Calculated properties

| formula | symmetry | system | functional | remark | result |
|---|---|---|---|---|---|
| ZnGa | R-3m | - | hybrid DFT (HSE06) | - | N(E) within ~0.2 eV of EF 0.246 states/eV per atom; mean magnitude of the group velocity on the Fermi surface 15.74 10⁵ m/s |
| MoSi4C5 | P3m1 | - | MACE-MPA-0 (machine-learned potential) | - | V/N 11.0 Å3/atom |
| SrCaSc4O8 | F-43m | - | r2SCANh | - | theoretical energy gap 5.13 eV |
| GaAl2BSb4 | Pm | - | hybrid DFT (HSE06) | without LO-TO splitting | top zone-centre optical mode 536 cm^-1 |
| Ti6CuRu2Zn3 | Cmmm | - | hybrid DFT (HSE06) | - | compression modulus 154 GPa |
| LaS2 | Immm | - | DFT-PBEsol | - | ω_max(Γ) of the simulation cell 496.0 cm^-1 |
| ScNb4Cu | P4/mmm | - | DFT (r2SCAN) | - | ρλ along the c-axis 21.40 10⁻¹⁶ Ω m² |
| CaRu2GeAs | I4mm | - | hybrid DFT (HSE06) | without LO-TO splitting | top zone-centre optical mode 292 cm^-1 |
| CsLiMgO2 | C2/m | - | HISS | - | theoretical energy gap 6.03 eV |
| CaAuZn3 | I4mm | - | SOGGA11 | - | V/N 20.9 Å3/atom |
| TaSbV2O10 | Amm2 | - | DFT (r2SCAN) | - | density 4.408 g cm⁻³; mean nearest-neighbour (NN) spacing 1.779 Å; a-axis lattice constant 6.835 Å; lattice parameter b 6.874 Å; c lattice constant 9.052 Å; avg. NN distance at the Sb site (5 neighbors) 1.933 Å |
| Ti2ZrNi | P4/mmm | on the lattice of Ti2NbNi | hybrid DFT (HSE06) | - | N(E) within ~0.2 eV of EF 0.571 states/eV per atom; mean magnitude of the group velocity on the Fermi surface 3.724 10⁵ m/s |